Computed values

InGaZnO4 (amorphous), O atom (bonded to 3 In and 1 Zn; 3.35 Å from the defect) at interstitial H (charge -1; as a hydroxyl; nearest metals Ga at 2.4 Å, In at 2.6 Å, Ga at 2.7 Å, Zn at 2.8 Å and In at 3.3 Å) by r²SCAN (remark: such values missed their lab check; a learned potential made the glass; it may ionize in a larger cell; metals trap two of the electrons, and in HSE06 such forms are almost never as stable as charge +1) → quadrupole coupling C_Q of ¹⁷O 3.77 MHz, field-gradient asymmetry η 0.71